Sr3In (space group No. 123) was studied in r²SCAN, where its perceptual lightness L* equals 83, its CIE 1976 a* coordinate equals -2, its b* equals 21 and its C* (CIELAB color) equals 21. Within r²SCAN, Nb2RhPt (space group No. 139) is found to have a perceptual lightness L* of 84, a CIE 1976 a* coordinate of -2, a b* of 4 and a C* (CIELAB color) of 5.